According to r2SCAN+D3(BJ), Ag$_{2}$TeCl$_{6}$ (No. 148) (biaxial ε$_{∥}$ = +1%, (11$\bar{2}$0) plane) has a strain energy of 0.210 meV/atom and an average of the two in-plane principal stresses (tension taken as positive) of 0.258 GPa.
At the r²SCAN level, Fe3AlInSi3 (P-1) (-2% biaxial strain in the (001) plane) (remark: doubtful: two programs disagree under PBEsol) shows a strain energy of 12.04 meV/atom.
According to GGA-PBEsol, SrAg$_{2}$SnS$_{4}$ (No. 23) (ε_[010] = -2.4%, uniaxial) has a strain energy of 1.303 meV/atom and a uniaxial tensile stress (negative in compression) of -0.725 GPa.
At the PET-OMat-S (machine-learned potential) level, NbCo2 (P63/mmc) (-4.5% biaxial strain in the (10-10) plane) shows a strain energy of 69.27 meV/atom and an average of the two in-plane principal stresses (tension taken as positive) of -20.72 GPa.
According to PET-MAD-S 1.6 (machine-learned potential), T′-La2CuO4 (I4/mmm) (+2.4% shear strain between [100] and [001]) has a strain energy of 1.202 meV/atom and a shearing stress (τ) of 1.097 GPa.
At the DFT-LDA level, SrCaPb (Pnma) (+3.6% shear strain between [010] and [001]) shows a strain energy of 3.419 meV/atom and a shearing stress (τ) of 0.918 GPa.
At the PET-OMAD-S (machine-learned potential) level, ScPd$_{2}$Ga$_{4}$ (No. 166) (ε_[11$\bar{2}$0] = +1%, uniaxial) shows a strain energy of 0.455 meV/atom and a uniaxial tensile stress (negative in compression) of 0.933 GPa.
At the r²SCAN level, MgSc2Fe (P4/mmm) (-2% biaxial strain in the (001) plane) shows a strain energy of 7.655 meV/atom and an average of the two in-plane principal stresses (tension taken as positive) of -3.080 GPa.
At the r2SCAN+D3(BJ) level, C$_{3}$H$_{9}$ClSi (No. 11) (biaxial ε$_{∥}$ = +3%, (100) plane) shows a strain energy of 0.832 meV/atom and an average of the two in-plane principal stresses (tension taken as positive) of 0.365 GPa.
At the MACE-MPA-0 (machine-learned potential) level, La$_{2}$Co$_{4}$InGa$_{3}$ (No. 115) (+1% uniaxial deformation along [001], cell otherwise fixed) shows a strain energy of 0.709 meV/atom and a uniaxial tensile stress (negative in compression) of 1.228 GPa.
At the DFT-LDA level, NaCl-type stannous telluride (ε_[111] = +0.5%, uniaxial) shows a strain energy of 0.116 meV/atom and a uniaxial tensile stress (negative in compression) of 0.210 GPa.
At the GFN1-xTB (tight binding) level, C (carbon) (No. 166) (+2.4% shear, axes [1$\bar{1}$00] and [11$\bar{2}$0]) (remark: doubtful: the cell may not be fully relaxed) shows a strain energy of 6.393 meV/atom and a shearing stress (τ) of 9.841 GPa.
At the rVV10 level, C$_{4}$F$_{6}$ (No. 166) (biaxial ε$_{∥}$ = +2%, (0001) plane) shows a strain energy of 0.673 meV/atom and an average of the two in-plane principal stresses (tension taken as positive) of 0.370 GPa.
At the r²SCAN level, tetragonal CaTiO3 (I4/mcm) (-1.5% biaxial strain in the (001) plane) shows a strain energy of 5.759 meV/atom and an average of the two in-plane principal stresses (tension taken as positive) of -5.242 GPa.
According to GGA-PBEsol, AuAgS$_{4}$ (No. 13) (biaxial ε$_{∥}$ = +3%, (001) plane) has a strain energy of 7.798 meV/atom and an average of the two in-plane principal stresses (tension taken as positive) of 2.075 GPa.
At the r²SCAN level, LiBa$_{4}$Bi$_{3}$O$_{12}$ (No. 229) (ε_[111] = -1%, uniaxial) shows a strain energy of 0.828 meV/atom and a uniaxial tensile stress (negative in compression) of -1.566 GPa.
At the MEAM (force field) level, VPd$_{5}$ (No. 65) (biaxial ε$_{∥}$ = -1.6%, (100) plane) shows a strain energy of 4.525 meV/atom and an average of the two in-plane principal stresses (tension taken as positive) of -3.196 GPa.
According to MACE-MPA-0 (machine-learned potential), CaCuO$_{2}$ (No. 65) (biaxial ε$_{∥}$ = -3%, (010) plane) has a strain energy of 20.64 meV/atom and an average of the two in-plane principal stresses (tension taken as positive) of -9.577 GPa.
According to SOGGA, Ge$_{3}$Sn$_{2}$SeTe$_{4}$ (No. 44) (biaxial ε$_{∥}$ = +2%, (001) plane) has a strain energy of 7.091 meV/atom and an average of the two in-plane principal stresses (tension taken as positive) of 2.111 GPa.
According to EAM (force field), Ta$_{2}$Co (No. 140) (ε_[110] = +3%, uniaxial) has a strain energy of 8.961 meV/atom and a uniaxial tensile stress (negative in compression) of 6.235 GPa.
At the PET-MAD-S 1.6 (machine-learned potential) level, PbSnO$_{3}$ (lead metastannate) (No. 140) (biaxial ε$_{∥}$ = -1.5%, (001) plane) shows a strain energy of 4.929 meV/atom and an average of the two in-plane principal stresses (tension taken as positive) of -3.950 GPa.
At the r2SCAN+D3(BJ) level, TaWS2Te2 (P3m1) (-2.4% biaxial strain in the (0001) plane) shows a strain energy of 12.40 meV/atom and an average of the two in-plane principal stresses (tension taken as positive) of -3.901 GPa.
At the PET-OMat-S+D3(BJ) (machine-learned potential) level, InGa$_{7}$Te$_{3}$Se$_{5}$ (No. 156) (biaxial ε$_{∥}$ = +3%, (0001) plane) shows a strain energy of 12.93 meV/atom and an average of the two in-plane principal stresses (tension taken as positive) of 2.440 GPa.
At the PET-MAD-S 1.6 (machine-learned potential) level, chalcopyrite zinc silicon diarsenide (ε_[001] = +2.4%, uniaxial) shows a strain energy of 2.932 meV/atom and a uniaxial tensile stress (negative in compression) of 1.873 GPa.
At the GFN1-xTB (tight binding) level, SiSn (No. 186) (biaxial ε$_{∥}$ = +1%, (0001) plane) shows a strain energy of 1.995 meV/atom and an average of the two in-plane principal stresses (tension taken as positive) of 1.155 GPa.
According to MACE-MPA-0 (machine-learned potential), BaLaMn2S5 (P4/mmm) (-1.5% biaxial strain in the (001) plane) has a strain energy of 4.879 meV/atom and an average of the two in-plane principal stresses (tension taken as positive) of -2.257 GPa.
According to PBEsol+U, Ca$_{2}$HfTiO$_{6}$ (No. 87) (ε_[100] = +0.8%, uniaxial) has a strain energy of 0.511 meV/atom and a uniaxial tensile stress (negative in compression) of 1.718 GPa.
At the r2SCAN+rVV10 level, Pb$_{2}$In$_{2}$S$_{3}$Po$_{2}$ (No. 164) (biaxially strained by +2.4% in the (0001) plane, cell otherwise fixed) shows a strain energy of 9.555 meV/atom and an average of the two in-plane principal stresses (tension taken as positive) of 2.193 GPa.
At the r²SCAN level, Y$_{6}$CoBiSb (No. 174) (biaxial ε$_{∥}$ = +2%, (10$\bar{1}$0) plane) shows a strain energy of 6.015 meV/atom and an average of the two in-plane principal stresses (tension taken as positive) of 1.743 GPa.
According to MACE-MPA-0 (machine-learned potential), PtAg$_{3}$ (No. 221) (+2.4% shear, axes [001] and [110]) has a strain energy of 1.714 meV/atom and a shearing stress (τ) of 1.328 GPa.
According to PET-MAD-S 1.6 (machine-learned potential), β-cristobalite silicon(IV) oxide (No. 122) (biaxially strained by +2.4% in the (100) plane, cell otherwise fixed) has a strain energy of 5.688 meV/atom and an average of the two in-plane principal stresses (tension taken as positive) of 2.590 GPa.
At the SevenNet-0 (machine-learned potential) level, MnRh$_{2}$In (No. 123) (biaxial ε$_{∥}$ = +2%, (001) plane) shows a strain energy of 4.559 meV/atom and an average of the two in-plane principal stresses (tension taken as positive) of 2.700 GPa.